When the reaction GeCl2(g) → GeCl2* (addition to dangling bonds; the Ge atom bridges the two sites) at the two atoms of one dimer (bare Ge and bare Ge) on 2×1-reconstructed Si(001), otherwise Cl-terminated (cell cross-section 2.36 nm² parallel to the surface) is calculated with r2SCAN+rVV10, the length of the new Ge-Ge bond in the product (shorter of two) is 2.46 Å and the length of the new Ge-Ge bond in the product (longer of two) is 2.46 Å.